r2SCAN+rVV10 gives rock-salt lead(II) selenide (210) (a half-occupied layer of PbSe termination above PbSe) a mean in-plane tensile surface stress of 0.2 N/m.
r2SCAN+rVV10 gives MnNb2Te6 in C2/m an exfoliation energy of 24.9 meV Å⁻², an exfoliation energy of 102 meV per atom, a N(EF) of the monolayer of 0.28 per eV per atom, a monolayer work function of 4.98 eV and a net magnetisation M of the isolated layer of 0.43 μB per formula unit.
r2SCAN with HSE06 band edges gives a vacant aluminum site (Va_Al) in delafossite silver aluminum oxide in R-3m (remark: further charges may be stable) a N_unpaired (q = -2) of 1 and a N_unpaired (q = -3) of 0.00.
r2SCAN meta-GGA predicts that orthorhombic cesium perrhenate (001) (2 O termination above Cs) has a surface energy per unit area of 0.13 J m⁻².
r2SCAN meta-GGA predicts that the (110) surface of Ba2InIrO6 in Fm-3m (ending in 2 O over Ba2InIrO2) has a magnetic moment within the atomic spheres of the uppermost Ir atoms of 0.89 μB.
HSE06 hybrid DFT gives the magnesium-germanium pair (Mg_Al–Ge_Al) in sapphire (aluminium oxide) (remark: some electrons of Ge_Al–Mg_Al(-4) may be the host's own; some electrons of Ge_Al(-3) may be the host's own) an association energy (Ge_Al⁻³ + Mg_Al⁻¹ → (Ge_Al-Mg_Al)⁻⁴, positive = bound) of -0.95 eV.
r2SCAN meta-GGA predicts that a small electron polaron in silver orthoborate (Ag3BO3) in R-3c (remark: no self-trapped carrier was found) has an EST of 0.00 eV.
r2SCAN meta-GGA predicts that a random alloy of CuAl0.625In0.375Se2 in I-42d has an E_mix of 6.2 meV per atom, a symmetric Margules parameter W of 0.105 eV per shared site, a density ρ of 5.15 g/cm³ and a deviation from Vegard's law, (V − V_Vegard)/V_Vegard of -0.1 %.
r2SCAN meta-GGA predicts that Ag on Zn's site next to a vacancy of Zn in zinc-blende ZnS in F-43m (remark: the host may rearrange around Ag_Zn–v_Zn(0); Ag_Zn–v_Zn can rearrange into a lower defect) has an association energy (Ag_Zn⁰ + Va_Zn⁰ → (Ag_Zn-Va_Zn)⁰, positive = bound) of 0.43 eV.
DD-RSH-CAM predicts that the oxygen self-interstitial (O_i) in bismuth platinate (Bi2Pt2O7) in Fd-3m (remark: further charges may be stable) has a transition level ε(-2/-1) measured from the VBM of 0.53 eV and a transition level ε(-2/-1) measured down from the CBM of 1.92 eV.
r2SCAN+U gives CsBa2Cr2F11 (101) in I4/mmm (a half-occupied layer of Cs termination above 2 F) a surface energy per unit area of 0.39 J m⁻².
r2SCAN+rVV10 with HSE06 band edges gives oxygen substituting for tellurium (O_Te) in Ba2Ge2Te5 in Pna21 (site 4a at 0.06 0.68 0.95, in the growth that favours it most) a defect formation energy at mid-gap of 1.13 eV.
r2SCAN+rVV10 gives a substitutionally disordered alloy of InxGa1−xAs (x = 0.889) in F-43m an average first-neighbour In–As interatomic distance of 2.63 Å and an average first-neighbour Ga–As interatomic distance of 2.48 Å.
r2SCAN+rVV10 with HSE06 band edges gives interstitial hydrogen (H_i) in CaYCuTeSe2 in Cmcm (in the growth that favours it most) (remark: further charges may be stable) a defect formation energy at mid-gap of 2.04 eV.
HSE06 hybrid DFT gives La2FeAlO6 (10-11) in R-3 (O termination above a half-occupied layer of Al and LaO, from the bulk band edges) an ionisation energy of 7.03 eV.
r2SCAN+rVV10 with HSE06 band edges gives Rb vacancy in Rb3Pr3P4S16 in P-1 (site 2i at 0.11 0.19 0.25) (remark: further charges may be stable) a ZPL position for electron capture by a center of charge 0 of 2.43 eV, a Franck-Condon shift dFC for capture of an electron by a center of charge 0 of 0.70 eV, a ⟨ħω⟩ (e⁻ capture, initial q = 0) of 37 meV, a Huang–Rhys factor (lower bound) for electron capture in the 0 charge state of 18.8, a classical barrier height Eb for radiationless electron capture at defect charge 0 of 1.08 eV and a PL peak position for radiative electron capture by the 0 charge state of 1.73 eV.
DD-RSH-CAM gives a substitutional aluminum atom (Al_C) in diamond (carbon) a transition level ε(0/+1) measured from the VBM of 0.40 eV, a transition level ε(0/+1) measured down from the CBM of 5.17 eV, a transition level ε(-1/0) measured from the VBM of 1.17 eV and a transition level ε(-1/0) measured down from the CBM of 4.40 eV.
r2SCAN+U predicts that K3Co2F7 (010) in C2 (K3Co2F7 termination above K3Co2F7) has an occupied surface-state level above the bulk VBM of 0.16 eV, an unoccupied surface-state position below the conduction band edge of 0.17 eV and a mean in-plane tensile surface stress of 0.8 N/m.
r2SCAN with HSE06 band edges predicts that indium substituting for cadmium (In_Cd) in Cu2CdSiTe2S2 in Fmm2 has a zero-phonon line (ZPL) for hole capture at q = 0 of 0.75 eV, a lattice relaxation energy for hole capture by the 0 charge state of 0.38 eV, a mean phonon energy of the q → q + 1 hole-capture transition with q = 0 of 22 meV, a lower limit on the Huang–Rhys factor for hole capture by a center of charge 0 of 17.5, a ΔEb (classical, nonradiative hole capture, q = 0) of 0.09 eV and a photoluminescence peak energy for radiative recombination of a valence-band hole with the defect in charge state 0 of 0.37 eV.
r2SCAN+rVV10 with HSE06 band edges gives a vacant selenium site (Va_Se) in AgInTeSe in Cc a N_unpaired (q = +2) of 0.00, a N_unpaired (q = 0) of 0.00 and a N_unpaired (q = -1) of 1.
r2SCAN meta-GGA gives migration of the nitrogen interstitial in tetragonal strontium titanium oxide (charge state +3) (remark: this method missed its lab check) a migration barrier in the (0 0 1) plane of 0.32 eV.
r2SCAN with HSE06 band edges predicts that chlorine substituting for oxygen (Cl_O) in AlSiO3 in P-31m (in the growth that favours it most) has a charge-state +1 formation energy (EF at the VB maximum) of -0.92 eV, a charge-state 0 formation energy (EF at the VB maximum) of 3.52 eV and a charge-state -1 formation energy (EF at the VB maximum) of 8.52 eV.
r2SCAN meta-GGA predicts that the (010) surface of Cu2MgSiS4 in Pmn21 (ending in 2 S over 2 Cu) has a theoretical surface gap of 2.22 eV.
r2SCAN+rVV10 predicts that BaSn2O3 in C2/m has an exfoliation energy of 24.2 meV Å⁻², an exfoliation energy of 61 meV per atom and a rigid-layer exfoliation energy of 31.1 meV Å⁻².